Calculations on Ag₂GaS₄Sr (I-42m, #121) with r2SCAN meta-GGA yield an average volume of silver atoms by Bader partitioning of 20.4 Å³, an average volume of strontium atoms by Bader partitioning of 18.7 Å³, an average volume of gallium atoms by Bader partitioning of 11.9 Å³ and an average volume of sulfur atoms by Bader partitioning of 25.7 Å³.
With r2SCAN meta-GGA, we obtain for Ag₂Ge₂Pr (I4/mmm, #139) an average volume of praseodymium atoms by Bader partitioning of 21.7 Å³, an average volume of silver atoms by Bader partitioning of 19.7 Å³ and an average volume of germanium atoms by Bader partitioning of 20.7 Å³.
Calculations on C₂₁H₃₆O₈ (P1, #1) with r2SCAN+rVV10 yield an average volume of carbon atoms by Bader partitioning of 7.6 Å³, an average volume of hydrogen atoms by Bader partitioning of 6.0 Å³ and an average volume of oxygen atoms by Bader partitioning of 16.3 Å³.
With r2SCAN+rVV10, we obtain for Cl₃Cs₄F (Cmmm, #65) an average volume of cesium atoms by Bader partitioning of 39.0 Å³, an average volume of chlorine atoms by Bader partitioning of 38.3 Å³ and an average volume of fluorine atoms by Bader partitioning of 21.3 Å³.
Calculations on Cl₆MoRb₂ (R-3m, #166) with r2SCAN+U+rVV10 yield an average volume of rubidium atoms by Bader partitioning of 26.8 Å³, an average volume of molybdenum atoms by Bader partitioning of 12.2 Å³ and an average volume of chlorine atoms by Bader partitioning of 29.6 Å³.
With r2SCAN meta-GGA, we obtain for Si₂SrZn₂ (P4/nmm, #129) an average volume of strontium atoms by Bader partitioning of 18.1 Å³, an average volume of zinc atoms by Bader partitioning of 16.1 Å³ and an average volume of silicon atoms by Bader partitioning of 22.4 Å³.
Calculations on SrIr6In6 (Immm) with r2SCAN meta-GGA yield an average volume of strontium atoms by Bader partitioning of 17.0 Å³, an average volume of iridium atoms by Bader partitioning of 20.6 Å³ and an average volume of indium atoms by Bader partitioning of 17.2 Å³.
Calculations on In3Sn2Bi2 (Immm) with r2SCAN+rVV10 yield an average volume of indium atoms by Bader partitioning of 26.5 Å³, an average volume of tin atoms by Bader partitioning of 28.3 Å³ and an average volume of bismuth atoms by Bader partitioning of 31.4 Å³.
With r2SCAN meta-GGA, we obtain for Mg₅Sn₂ (Ibam, #72) an average volume of magnesium atoms by Bader partitioning of 9.3 Å³ and an average volume of tin atoms by Bader partitioning of 57.5 Å³.
Calculations on Al₃CuPd (P3m1, #156) with r2SCAN meta-GGA yield an average volume of palladium atoms by Bader partitioning of 29.2 Å³, an average volume of copper atoms by Bader partitioning of 21.1 Å³ and an average volume of aluminum atoms by Bader partitioning of 8.7 Å³.
Calculations on Au₂Pd₄Y (I4/mmm, #139) with r2SCAN meta-GGA yield an average volume of yttrium atoms by Bader partitioning of 15.1 Å³, an average volume of palladium atoms by Bader partitioning of 18.0 Å³ and an average volume of gold atoms by Bader partitioning of 18.2 Å³.
Calculations on Ga₄La₃Pd₄ (Immm, #71) with r2SCAN meta-GGA yield an average volume of lanthanum atoms by Bader partitioning of 22.6 Å³, an average volume of palladium atoms by Bader partitioning of 23.0 Å³ and an average volume of gallium atoms by Bader partitioning of 19.2 Å³.
Calculations on infinite-layer CaCuO₂ with r2SCAN+U yield an average volume of calcium atoms by Bader partitioning of 11.1 Å³, an average volume of copper atoms by Bader partitioning of 11.0 Å³ and an average volume of oxygen atoms by Bader partitioning of 12.3 Å³.
With r2SCAN meta-GGA, we obtain for GeLa₂NNi (P2₁/m, #11) an average volume of lanthanum atoms by Bader partitioning of 22.2 Å³, an average volume of nickel atoms by Bader partitioning of 16.2 Å³, an average volume of germanium atoms by Bader partitioning of 29.1 Å³ and an average volume of nitrogen atoms by Bader partitioning of 14.9 Å³.
Calculations on Co₂Np (R3m, #160) with r2SCAN meta-GGA yield an average volume of neptunium atoms by Bader partitioning of 18.8 Å³ and an average volume of cobalt atoms by Bader partitioning of 12.9 Å³.
Calculations on monoclinic double perovskite CaMoO₆Sr₂ with r2SCAN meta-GGA yield an average volume of strontium atoms by Bader partitioning of 16.5 Å³, an average volume of calcium atoms by Bader partitioning of 11.1 Å³, an average volume of molybdenum atoms by Bader partitioning of 8.3 Å³ and an average volume of oxygen atoms by Bader partitioning of 14.3 Å³.
With r2SCAN meta-GGA, we obtain for B₄Co₂W (Immm, #71) an average volume of tungsten atoms by Bader partitioning of 11.1 Å³, an average volume of cobalt atoms by Bader partitioning of 9.0 Å³ and an average volume of boron atoms by Bader partitioning of 6.9 Å³.
With r2SCAN meta-GGA, we obtain for CrVW (Cmcm, #63) an average volume of vanadium atoms by Bader partitioning of 10.5 Å³, an average volume of tungsten atoms by Bader partitioning of 18.1 Å³ and an average volume of chromium atoms by Bader partitioning of 11.9 Å³.
With r2SCAN meta-GGA, we obtain for NbSi₆W₂ (C222, #21) an average volume of niobium atoms by Bader partitioning of 13.0 Å³, an average volume of tungsten atoms by Bader partitioning of 15.3 Å³ and an average volume of silicon atoms by Bader partitioning of 13.3 Å³.
Calculations on C₂Ce₂W (P4₂/mnm, #136) with r2SCAN meta-GGA yield an average volume of cerium atoms by Bader partitioning of 20.7 Å³, an average volume of tungsten atoms by Bader partitioning of 16.5 Å³ and an average volume of carbon atoms by Bader partitioning of 13.0 Å³.
With r2SCAN meta-GGA, we obtain for PtCu2Zn (I-4m2) an average volume of platinum atoms by Bader partitioning of 18.6 Å³, an average volume of copper atoms by Bader partitioning of 11.2 Å³ and an average volume of zinc atoms by Bader partitioning of 10.8 Å³.
With r2SCAN meta-GGA, we obtain for Ca2TiPd3As4 (P-4m2) an average volume of calcium atoms by Bader partitioning of 14.1 Å³, an average volume of titanium atoms by Bader partitioning of 11.8 Å³, an average volume of palladium atoms by Bader partitioning of 21.0 Å³ and an average volume of arsenic atoms by Bader partitioning of 22.5 Å³.
With r2SCAN meta-GGA, we obtain for Ag₃CaSn₄Sr₂ (P-4m2, #115) an average volume of strontium atoms by Bader partitioning of 21.3 Å³, an average volume of calcium atoms by Bader partitioning of 14.8 Å³, an average volume of silver atoms by Bader partitioning of 27.0 Å³ and an average volume of tin atoms by Bader partitioning of 33.8 Å³.
Calculations on C₇H₆N₄O₂ (P2₁/c, #14) with r2SCAN+rVV10 yield an average volume of carbon atoms by Bader partitioning of 7.2 Å³, an average volume of hydrogen atoms by Bader partitioning of 5.3 Å³, an average volume of oxygen atoms by Bader partitioning of 16.9 Å³ and an average volume of nitrogen atoms by Bader partitioning of 13.5 Å³.
Calculations on Ni₃PtZr₄ (Pmm2, #25) with r2SCAN meta-GGA yield an average volume of zirconium atoms by Bader partitioning of 14.4 Å³, an average volume of nickel atoms by Bader partitioning of 18.8 Å³ and an average volume of platinum atoms by Bader partitioning of 24.4 Å³.
With r2SCAN meta-GGA, we obtain for RhSrTi (P4/nmm, #129) an average volume of strontium atoms by Bader partitioning of 25.7 Å³, an average volume of titanium atoms by Bader partitioning of 12.0 Å³ and an average volume of rhodium atoms by Bader partitioning of 41.5 Å³.
With r2SCAN+U+rVV10, we obtain for F₆Hg₃Se₂V (C2/m, #12) an average volume of mercury atoms by Bader partitioning of 22.3 Å³, an average volume of vanadium atoms by Bader partitioning of 6.5 Å³, an average volume of selenium atoms by Bader partitioning of 26.2 Å³ and an average volume of fluorine atoms by Bader partitioning of 13.5 Å³.
With r2SCAN+rVV10, we obtain for AgCl₆Na₂Tl₃ (C2/m, #12) an average volume of sodium atoms by Bader partitioning of 9.2 Å³, an average volume of thallium atoms by Bader partitioning of 30.1 Å³, an average volume of silver atoms by Bader partitioning of 20.0 Å³ and an average volume of chlorine atoms by Bader partitioning of 30.6 Å³.
Calculations on AuGa₅ (C2/m, #12) with r2SCAN meta-GGA yield an average volume of gold atoms by Bader partitioning of 22.3 Å³ and an average volume of gallium atoms by Bader partitioning of 17.4 Å³.
With r2SCAN+U, we obtain for O₄TaW (Cmmm, #65) an average volume of tantalum atoms by Bader partitioning of 9.2 Å³, an average volume of tungsten atoms by Bader partitioning of 12.9 Å³ and an average volume of oxygen atoms by Bader partitioning of 12.5 Å³.
With r2SCAN meta-GGA, we obtain for AlMg (I4₁/a, #88) an average volume of magnesium atoms by Bader partitioning of 7.6 Å³ and an average volume of aluminum atoms by Bader partitioning of 32.5 Å³.
Calculations on ReTcO6 (Fm-3m) with r2SCAN meta-GGA yield an average volume of rhenium atoms by Bader partitioning of 9.0 Å³, an average volume of technetium atoms by Bader partitioning of 9.0 Å³ and an average volume of oxygen atoms by Bader partitioning of 13.8 Å³.